Computed values

When the reaction Ir(C2H4)2(Cp)* → Ir(cyclo[CCHCHCHCH])(C2H4)2* + H* on Ir(211) precovered with 7.7 NH per nm² (cell cross-section 1.82 nm^2) is calculated with harmonic transition-state theory on optB88-vdW//rev-vdW-DF2 (remark: the same calculation in rev-vdW-DF2 missed its lab check on clean surfaces' barriers; any barrier to entering the layer is left out; may be too fast, as any rise to the separated fragments isn't counted), the log10 of the reaction probability per collision from the gas (300 °C, if the layer doesn't block it) is -1.2.